Calculated properties

formula & symmetry & theory & net moment [μB/atom] \\
\hline
Co2NiP6 & P21/c & r²SCAN & 0.00 \\
CsCdScSe3 & Cmcm & r²SCAN+rVV10 & 0.00 \\